Computed values

formula & space group & system & functional & remark & result \\
\hline
Ru$_{2}$MnHf & P4/mmm & - & MACE-MPA-0 (machine-learned potential) & - & lowest zone-center optical phonon frequency (negative if imaginary) 124.8 1/cm \\
ZnLaSi & P$\bar{6}$m2 & ε$_{biax}$ = +3% in the (0001) plane, all other strains zero & r2SCAN meta-GGA & - & lowest zone-center optical phonon frequency (negative if imaginary) 101.1 1/cm \\
LaKS$_{2}$ & R$\bar{3}$m & [1$\bar{1}$00] axis strained uniaxially by -1.5% & SOGGA & - & lowest zone-center optical phonon frequency (negative if imaginary) 96.61 1/cm \\
Co$_{2}$YP$_{2}$ & I4/mmm & (100)-plane biaxial strain: -1.6% & HSE06 hybrid DFT & - & lowest zone-center optical phonon frequency (negative if imaginary) 179.3 1/cm \\
SnLiF$_{3}$ & R3m & - & DFT (PBEsol) & - & lowest zone-center optical phonon frequency (negative if imaginary) 124.2 1/cm \\
Pb$_{2}$SrTl$_{2}$Se$_{4}$ & C2/m & lattice fixed to that of Cs$_{2}$SrPb$_{2}$Se$_{4}$ & r2SCAN meta-GGA & - & lowest zone-center optical phonon frequency (negative if imaginary) 17.00 1/cm \\
Ba2ZrPbO6 & Fm-3m & - & DFT (PBEsol) & - & lowest zone-center optical phonon frequency (negative if imaginary) -104.0 1/cm; average high-frequency dielectric constant 5.215; long-wavelength index of refraction (isotropic average) 2.284; Δn (n$_{e}$ − n$_{o}$) 0.000 \\
PbSr$_{2}$O$_{4}$ & P2$_{1}$/m & - & HSE06 hybrid DFT & - & lowest zone-center optical phonon frequency (negative if imaginary) -75.13 1/cm \\
MoCs$_{2}$Br$_{5}$ & P4/mmm & - & HISS & not the ground state & lowest zone-center optical phonon frequency (negative if imaginary) 19.36 1/cm \\
NaHg2AlS4 & I-42m & - & PET-OMat-S+D3(BJ) (machine-learned potential) & - & lowest zone-center optical phonon frequency (negative if imaginary) 11.25 1/cm \\
Pb3SnO6 & R-3 & - & PBEsol0 & - & lowest zone-center optical phonon frequency (negative if imaginary) 67.34 1/cm \\
MgCaScIn & F-43m & - & DFT (PBEsol) & - & lowest zone-center optical phonon frequency (negative if imaginary) 124.3 1/cm; electron-phonon coupling constant λ 0.130; electronic mean free path at room temperature 13.18 nm \\
SnGeSi$_{4}$ & I$\bar{4}$m2 & - & GFN1-xTB (tight binding) & - & lowest zone-center optical phonon frequency (negative if imaginary) 57.13 1/cm \\
Sc$_{3}$Na$_{2}$RbS$_{6}$ & Cm & lattice fixed to that of RbNa$_{2}$Sc$_{3}$Se$_{6}$ & r2SCAN meta-GGA & doubtful: a control may not isolate what it is meant to, or may not be quite as described & lowest zone-center optical phonon frequency (negative if imaginary) 67.28 1/cm \\
NaRbPH & P3m1 & - & WC & - & lowest zone-center optical phonon frequency (negative if imaginary) 86.31 1/cm \\
Pt4SiP & R-3m & - & HSE06 hybrid DFT & - & lowest zone-center optical phonon frequency (negative if imaginary) 92.73 1/cm \\